{"formula": "monoclinic Ca2Ag2Zn3 intermetallic", "sg": "C2/m, monoclinic", "xc": "r2SCAN", "incompressibility [GPa]": 56}
{"formula": "hexagonal Zr5InPb3 intermetallic", "sg": "P6_3/mcm, hexagonal", "xc": "r2SCAN", "volume-specific absorption cross-section σ_abs/V of a small sphere in H₂O (400–700 nm) [μm²/μm³]": 13, "volume-specific absorption cross-section σ_abs/V of a small sphere in H₂O (700–1350 nm) [μm²/μm³]": 4.9}
{"formula": "tetragonal vanadium ruthenium silicide (V4Ru5Si)", "sg": "P4/mmm, tetragonal", "xc": "r2SCAN", "number of electrons in occupied 3d states per V atom": 3.8, "centre of gravity of the occupied V 3d states with respect to the Fermi energy [eV]": -2.73, "number of electrons in occupied 4d states per Ru atom": 7.4, "centre of gravity of the occupied Ru 4d states with respect to the Fermi energy [eV]": -3.56, "number of electrons in occupied 3p states per Si atom": 2.7, "centre of gravity of the occupied Si 3p states with respect to the Fermi energy [eV]": -5.26}
{"formula": "tetragonal LaRhGa intermetallic", "sg": "P4/nmm, tetragonal", "xc": "r2SCAN", "interband contribution to ε2 at 3 eV": 11, "interband contribution to ε2 at 5 eV": 6.7}
{"formula": "cubic francium holmium silver bromide (Fr2HoAgBr6)", "sg": "Fm-3m, cubic", "xc": "r2SCAN+rVV10 shifted to the HSE06 gap", "direct-transition absorption onset at α = 10 × 10⁴ cm⁻¹ [eV]": 5.07, "α at 589 nm (direct transitions only) [per μm]": 0.00, "theoretical maximum power conversion efficiency of a 0.5 μm thick solar cell from direct absorption [%]": 0.0}
{"formula": "orthorhombic calcium silicon nitride", "sg": "Pna2_1, orthorhombic", "xc": "r2SCAN", "calculated volume deformation potential of the minimum direct band gap [eV]": -7.10, "bulk modulus of elasticity [GPa]": 129}
{"formula": "tetragonal WFePd14 intermetallic", "sg": "P4/mmm, tetragonal", "xc": "r2SCAN", "W 5d partial density of states at the Fermi level per eV per W atom": 1.02, "Fe 3d partial density of states at the Fermi level per eV per Fe atom": 0.65, "Pd 4d partial density of states at the Fermi level per eV per Pd atom": 0.75}
{"formula": "tetragonal zirconium gold germanide (Zr4AuGe)", "sg": "P4/mcc, tetragonal", "xc": "r2SCAN", "bulk resistivity times mean free path along the axis where the product is largest [×10⁻¹⁶ Ω m²]": 23.2}